Simulation summary

formula	symmetry	system	functional	remark	ΔE_sub [eV]
MgSiO3 ilmenite	-	Mn_Si center, 1 in 8	PBEsol	-	3.13
orthorhombic VCuK2S4	Fddd	P_S center, 1 in 16	LDA	doubtful: it includes the strain energy of another functional's geometry	2.52
A15 Cr3Ge	-	Au_Cr center, 1 in 24	OFR2	doubtful: it includes the strain energy of another functional's geometry	2.73
orthorhombic GaZn3La2Ge4	C222	K_La center, 1 in 6	GAM	doubtful: it includes the strain energy of another functional's geometry	1.60
beta-K2SO4-type Ba2SiO4	-	vanadium at the Si position, 1 in 4	r2SCAN+rVV10	-	2.14
KLiSO4	P63	Cl substituting for O (2-fold site), 1 in 24	r2SCAN	-	3.16
shandite (Pb2Ni3S2)	-	Zn_Ni center, 1 in 12	r2SCAN	doubtful	0.53
WMoSi3C5	R3m	B substituting for C (next to 1 Mo and 3 Si), 1 in 20	PBEsol	-	1.03
orthorhombic AgAu3Cs4	Pmm2	Zn_Ag center, 1 in 4	r2SCAN	-	-0.06
Pt3Bi2Se2	I213	Pd substituting for Pt, 1 in 12	TM	doubtful: it includes the strain energy of another functional's geometry	-0.28
Ni6Sn7Bi	Pm	Ga substituting for Sn (site 5 of 7), 1 in 14	r2SCAN	-	0.02
trigonal Pb2Ag5O6	P-31m	Cd_Ag center (3-fold site), 1 in 10	LDA	doubtful: it includes the strain energy of another functional's geometry	-0.92
tetragonal VCs2F4	I4/mmm	Cl_F center (next to 1 V), 1 in 20	PBEsol	not the ground state	2.02
Ba2ScSbO6	Fm-3m	P substituting for O, 1 in 24	LDA	doubtful: it includes the strain energy of another functional's geometry	8.34
cubic CuNi4La	F-43m	Co_Cu center, 1 in 4	r2SCAN	doubtful	0.32
rock-salt ScN	-	Ge_Sc center, 1 in 27	r2SCAN	-	5.88
rhombohedral Bi2MnGeS6	R3	Sb_Bi center (site 1 of 2), 1 in 6	r2SCAN	not the ground state; doubtful: the cells may be in different spin or electronic states, so their differences needn't come from the stated change	-0.43
monoclinic HgCu2SiS2Te2	C2	Pb_Cu center, 1 in 8	vdW-DF	doubtful: it includes the strain energy of another functional's geometry	0.28
filled beta-Mn-type Ni2Mo3N	-	O_N center, 1 in 4	r2SCAN	-	-0.85
tetragonal InPdTiMg	P4mm	Cd_In center, 1 in 8	r2SCAN+SOC	-	0.19
TaRhP	Pnma	Sb substituting for P, 1 in 8	HSE06	-	2.31
trigonal In3Cu8Ag	P3m1	Sn_In center (next to 3 Ag, 12 Cu and 1 In), 1 in 9	MACE-MPA-0 (machine-learned potential)	-	0.10
hexagonal SnTi2	P63/mmc	Nb_Ti center (14-fold site), 1 in 24	r2SCAN+SOC	doubtful: it includes the strain energy of another functional's geometry	0.12
inverse Heusler GaCoMn2	F-43m	Cr_Mn center (next to 4 Co and 4 Mn), 1 in 16	PET-OMat-S (machine-learned potential)	-	0.25
Ge	P-3m1	Ir substituting for Ge, 1 in 36	r2SCAN	doubtful	0.66
PdPt2NiGe2	P3m1	Ir substituting for Pt (next to 4 Ge, 3 Pd and 3 Pt), 1 in 12	r2SCAN+SOC	-	0.43
Cu3Al	Pmmn	Au substituting for Al, 1 in 8	r2SCAN+SOC	doubtful: it includes the strain energy of another functional's geometry	0.76
chalcopyrite MgSiP2	I-42d	Ca_Mg center, 1 in 10	PBEsol+D3(BJ)	doubtful: it includes the strain energy of another functional's geometry	-0.43
YPd4Zn8	C2/m	Cd substituting for Zn (12-fold site), 1 in 16	r2SCAN	-	0.46
orthorhombic SnGeO4	Cmmm	Ga_Ge center, 1 in 8	LDA	doubtful: it includes the strain energy of another functional's geometry	1.25
trigonal Nb3Ta2HfC6	P3m1	N_C center (site 5 of 6), 1 in 24	r2SCAN	doubtful	-1.04
tetragonal Pd5Mg2P2	P4/mmm	Li_Pd center (14-fold site), 1 in 20	MACE-MPA-0 (machine-learned potential)	-	0.09